Computed values

At the r2SCAN+rVV10 level, a freestanding (001)-oriented ZrO₂ thin film 8 cation layers thick, cut from the ferroelectric orthorhombic Pca2_1 phase (polar axis [001], positive face: F⁻ added, negative face: O → F, 1 each per 27 Å²) (remark: not checked against measurements) shows a (d_7,8 − d_bulk)/d_bulk for cation planes numbered from the +P face of -1.0 %.
At the r2SCAN+rVV10 level, a freestanding (101)-oriented Hf₀.₅Zr₀.₅O₂ thin film 8 cation layers thick, cut from the ferroelectric orthorhombic Pca2_1 phase (+3% in-plane biaxial strain, no adsorbates, polar axis along [001], Hf and Zr on alternating planes) (remark: this method missed its lab check; it may have no barrier to the lower form; only metastable) shows a (d_7,8 − d_bulk)/d_bulk for cation planes numbered from the +P face of -9.2 %.